Simulation summary

## non-crystalline HfO2 with 6.7 surface OH groups per square nanometer, reaction O-H* + Hf(NEtMe)4 → O-Hf(NEtMe)3* + HNEtMe (Hf(NEtMe)4 = tetrakis(ethylmethylamido)hafnium), surface cell area 1.19 nm²
r2SCAN+rVV10 results
remark: not checked against measurements; crowded by its periodic images; one patch of a glass that a learned potential made
reaction energy (from the separated reactants to the separated products): -2.32 eV

## clean TiN (100) facet, reaction [C4H10Si]H* + Ru(EtCp)2 → [C4H10Si]Ru(EtCp)* + EtCpH (Ru(EtCp)2 = bis(ethylcyclopentadienyl)ruthenium) at a full inhibitor layer of butylsilane (bound by SiH3(nBu) → SiC4H11* + ½ H2; 5.6 per nm²), A = 1.78 nm², P = 10 Pa
transition-state theory on rev-vdW-DF2//r2SCAN+rVV10 results
remark: not checked against measurements; from a constrained structure, not a true saddle; other bonds change too; with estimated vibrations
log10 of the rate constant of the reaction from the adsorbed state in s⁻¹ (250 °C): -60.3

## Cu (111), bare, reaction Ru(chd)(CO)3 → Ru(chd)(CO)2* + CO* (Ru(chd)(CO)3 = tricarbonyl(1,3-cyclohexadiene)ruthenium) at a full inhibitor layer of 3-hexyne (bound by hexyne → C6H9* + ½ H2; 2.7 per nm²), less one molecule per cell,, A = 1.48 nm², P = 10 Pa
transition-state theory on rev-vdW-DF2//r2SCAN+rVV10 results
remark: not checked against measurements; the inhibitors move aside, over an unknown barrier; with estimated vibrations
Arrhenius activation energy of the reaction from the adsorbed state (250 °C): 0.56 eV
log10 of the rate constant of the reaction from the adsorbed state in s⁻¹ (250 °C): 7.1
log10 of the reverse rate constant in s⁻¹ (250 °C): 6.2
log10 of the forward rate per site in s⁻¹, ignoring the reverse reaction (250 °C): -1.1

## amorphous SiO2 with 4.1 OH per nm², reaction [C8H18O3P]* + Ru(tmm)(CO)3 → [C8H18O3P]Ru(tmm)(CO)2* + CO (Ru(tmm)(CO)3 = tricarbonyl(trimethylenemethane)ruthenium) at a full inhibitor layer of octylphosphonic acid (bound by OctPO3H2 + OH* → PC8H18O3* + H2O; 4.1 per nm²), less one molecule per cell,, 1.45 nm² cell, gas at 10 Pa
transition-state theory on rev-vdW-DF2//r2SCAN+rVV10 results
remark: not checked against measurements; an unconfirmed saddle; one patch of a glass that a learned potential made; the reference layer relaxed to a lower form; the slab has a lower form; with estimated vibrations
Arrhenius activation energy of the reaction from the adsorbed state (250 °C): 2.21 eV
log10 of the rate constant of the reaction from the adsorbed state in s⁻¹ (250 °C): -9.4
log10 of the reverse rate constant in s⁻¹ (250 °C): 10.7
log10 of the reaction probability per collision (250 °C): -23.0